Computed values

Formula & Case & Functional & Remark & Result \\
\hline
amorphous HfO₂ with 6.7 OH/nm² & reaction O-H* + MoCp2H2 → O-MoH(C5H5)2* + H2 (MoCp2H2 = bis(cyclopentadienyl)dihydridomolybdenum), supercell area 1.19 nm², p_gas = 10 Pa & transition-state theory on HSE06-D3(BJ)//r2SCAN+rVV10 & r2SCAN+rVV10 missed its lab check on sticking probabilities; one patch of a glass that a learned potential made; with estimated vibrations & log10 of the net rate per site in s⁻¹ at 150 °C, ignoring competing reactions -14.3; log10 of the net rate per site in s⁻¹ at 250 °C, ignoring competing reactions -9.0; log10 of the net rate per site in s⁻¹ at 350 °C, ignoring competing reactions -6.5; log10 of the net rate per site in s⁻¹ at 450 °C, ignoring competing reactions -5.6 \\
α-cristobalite SiO2(101) with 4.9 single silanols per nm² & reaction Ru(tmm)(CO)3 → Ru(tmm)(CO)2* + CO (Ru(tmm)(CO)3 = tricarbonyl(trimethylenemethane)ruthenium), 1.63 nm² cell, gas at 10 Pa & transition-state theory on HSE06-D3(BJ)//r2SCAN+rVV10 & r2SCAN+rVV10 missed its lab check on sticking probabilities; a lower path may exist & log10 of the net rate per site in s⁻¹ at 150 °C, ignoring competing reactions -13.6; log10 of the net rate per site in s⁻¹ at 250 °C, ignoring competing reactions -11.0; log10 of the net rate per site in s⁻¹ at 350 °C, ignoring competing reactions -9.2; log10 of the net rate per site in s⁻¹ at 450 °C, ignoring competing reactions -7.9 \\
TiN(100) (clean surface) & reaction [C4H9S]* + WOCl4 → Cl* + [C4H9S]WOCl3 at a full inhibitor layer of butanethiol (bound by BuSH → C4H9S* + ½ H2; 5.6 per nm²), supercell area 1.78 nm², p_gas = 10 Pa & transition-state theory on r2SCAN+rVV10 & not checked against measurements; from a constrained structure, not a true saddle; other bonds change too; the adsorbed precursor is ionized, so this holds only at about one per cell; the reference layer relaxed to a lower form; the top may be a constrained point on the way into the layer; with estimated vibrations & log10 of the net rate per site in s⁻¹ at 250 °C, ignoring competing reactions -12.8; log10 of the net rate per site in s⁻¹ at 400 °C, ignoring competing reactions -10.1; log10 of the net rate per site in s⁻¹ at 550 °C, ignoring competing reactions -8.4 \\
bare Cu(111) & reaction Al(iBu)3 → Al(iBu)2* + iBu* (Al(iBu)3 = triisobutylaluminium), 1.48 nm² cell, gas at 10 Pa & transition-state theory on r2SCAN+rVV10 & this method missed its lab check on sticking probabilities; the product can fall back, so it assumes a further step that takes 1 s & log10 of the net rate per site in s⁻¹ at 150 °C, ignoring competing reactions 1.5; log10 of the net rate per site in s⁻¹ at 250 °C, ignoring competing reactions 1.4; log10 of the net rate per site in s⁻¹ at 350 °C, ignoring competing reactions 1.2; log10 of the net rate per site in s⁻¹ at 450 °C, ignoring competing reactions -0.2 \\
bare (0001) face of ruthenium & reaction Ru(cymene)(chd) → C16H21Ru* + H* (by C-H scission; Ru(cymene)(chd) = (1,3-cyclohexadiene)(p-cymene)ruthenium) at a full inhibitor layer of bis(dimethylamino)dimethylsilane (bound by SiMe2(NMe2)2 → SiC6H17N2* + ½ H2; 1.9 per nm²), less one molecule per cell,, supercell area 1.57 nm², p_gas = 10 Pa & transition-state theory on r2SCAN+rVV10 & not checked against measurements; a spectator ligand has slipped on or left its metal; assumes that the H is carried off; from a constrained structure, not a true saddle; the top may be a constrained point on the way into the layer; with estimated vibrations & log10 of the net rate per site in s⁻¹ at 150 °C, ignoring competing reactions 3.5; log10 of the net rate per site in s⁻¹ at 250 °C, ignoring competing reactions 3.1; log10 of the net rate per site in s⁻¹ at 350 °C, ignoring competing reactions 2.3 \\
bare W(110) & reaction [C6H6N]* + Si(OH)(OtBu)3 → OH* + [C6H6N]Si(OtBu)3* (Si(OH)(OtBu)3 = tris(tert-butoxy)(hydroxy)silane) at a full inhibitor layer of aniline (bound by aniline → C6H6N* + ½ H2; 2.7 per nm²), 1.48 nm² cell, gas at 10 Pa & transition-state theory on rev-vdW-DF2//r2SCAN+rVV10 & not checked against measurements; an unconfirmed saddle; the product can fall back, so it assumes a further step that takes 1 s; with estimated vibrations & log10 of the net rate per site in s⁻¹ at 150 °C, ignoring competing reactions -12.0; log10 of the net rate per site in s⁻¹ at 250 °C, ignoring competing reactions -11.9; log10 of the net rate per site in s⁻¹ at 350 °C, ignoring competing reactions -12.7 \\